{"compound": "monoclinic In₂AlN₂P", "space_group": "Pm", "method": "GGA-PBEsol", "average DOS within approximately ±0.4 eV of the Fermi level [states/eV per atom]": 0.065}
{"compound": "tetragonal Cs₄PtO₄", "space_group": "I4/m", "system": "(100) face, film thickness 8.5 Å", "method": "GGA-PBEsol", "average DOS within approximately ±0.2 eV of the Fermi level [states/eV per atom]": 1.405}
{"compound": "monoclinic Rb₂MnCu₂Te₄", "space_group": "C2/m", "method": "r²SCAN", "average DOS within approximately ±0.2 eV of the Fermi level [states/eV per atom]": 0.419, "spin polarisation in the vicinity of the Fermi level [%]": 36.33, "highest spin moment of any atom [μB]": 4.133}
{"compound": "trigonal Be₂HgZnTe₄", "space_group": "P3m1", "method": "GGA-PBEsol", "formation energy from the elements [eV atom⁻¹]": -0.24}
{"compound": "LiScPdSn", "space_group": "F-43m", "method": "HISS+SOC", "calculated smallest direct gap [eV]": 1.133, "m_h* (harmonic average over directions) [m₀]": 0.253}
{"compound": "Ca2BiF", "space_group": "P4/nmm", "system": "(100) surface, 11.6 Å film", "method": "r2SCAN+D3(BJ)-ATM+SOC", "ionization energy [eV]": 2.84}
{"compound": "Au2CuZn4", "space_group": "R-3m", "system": "neutral Zn vacancy (13-fold site), 28-atom cell", "method": "r²SCAN", "average DOS within approximately ±0.4 eV of the Fermi level [states/eV per atom]": 0.259}
{"compound": "orthorhombic Pd₂Al", "space_group": "Pnma", "system": "gallium-on-palladium substitution (site 2 of 2), sublattice concentration 1/16", "method": "optB88-vdW", "average DOS within approximately ±0.4 eV of the Fermi level [states/eV per atom]": 0.278}
{"compound": "hexagonal HfZrAsP", "space_group": "P6̄m2", "system": "sulfur-on-phosphorus substitution, sublattice concentration 1/8", "method": "r²SCAN", "average DOS within approximately ±0.4 eV of the Fermi level [states/eV per atom]": 0.279}
{"compound": "ZrNb2P", "space_group": "Cmcm", "system": "neutral Zr-on-Nb antisite, 24-atom cell", "method": "v2-sregTM", "average DOS within approximately ±0.4 eV of the Fermi level [states/eV per atom]": 0.578}
{"compound": "BaPt4Al4", "space_group": "I4/m", "system": "(101) surface, 8.2 Å film", "method": "r2SCAN+SOC", "remark": "doubtful", "average DOS within approximately ±0.2 eV of the Fermi level [states/eV per atom]": 0.417}
{"compound": "orthorhombic Ca₂Ni₄InSb₃", "space_group": "C222", "system": "barium-on-calcium substitution, sublattice concentration 1/6", "method": "r²SCAN", "substitution energy [eV]": 0.24}
{"compound": "orthorhombic AgNi₂GaF₈", "space_group": "Cmmm", "method": "r²SCAN", "atomic volume [A^3/atom]": 12.2}
{"compound": "tetragonal Ru₄Rh₅", "space_group": "I4/mmm", "method": "PET-OMAD-S (machine-learned potential)", "Voigt–Reuss–Hill shear modulus [GPa]": 191.8, "isotropic Young's modulus in the Voigt–Reuss–Hill (VRH) scheme [GPa]": 471.9, "second-order elastic constant C11 [GPa]": 558.6, "second-order elastic constant C12 [GPa]": 131.6, "second-order elastic constant C13 [GPa]": 184.7, "second-order elastic constant C33 [GPa]": 503.8}
{"compound": "Sc2InN3", "space_group": "C2/c", "system": "neutral In-on-Sc antisite (site 2 of 2), 36-atom cell", "method": "r²SCAN", "average outward displacement of the defect's nearest neighbors [angstrom]": 0.045, "maximum atomic displacement in the host lattice [angstrom]": 0.062}
{"compound": "tetragonal Y₄Au₃Zn", "space_group": "P4/mmm", "system": "(110) face, film thickness 7.5 Å", "method": "HSE12s", "calculated bandgap energy [eV]": 0.00}